Computed values

crystal	symmetry	case	functional	calculated band gap [eV]
Pb2ZnSeS2	C2/c	lattice fixed to that of Pb2SnSeS2	AM05	0.17
InGa5Te3Se3	Cm	-2% uniaxial strain parallel to [010]	HSE06+D3(BJ)	1.75